compound	method	remark	calculated optical band gap (Tauc) [eV]	refractive index at 633 nm
amorphous Nb78Si15Ti7 oxide	r2SCAN with HSE06's shift	a learned potential made the glass	4.31	2.020
amorphous silicon lithium aluminum strontium oxide (Li/(Si+Li+Al+Sr) = 0.23, Al/(Si+Li+Al+Sr) = 0.15, Sr/(Si+Li+Al+Sr) = 0.12)	r2SCAN with HSE06's shift	a learned potential made the glass	6.36	1.561